* Hf4RhAg [P4/mmm]: PBEsol+DMFT calculated band gap 0.00 eV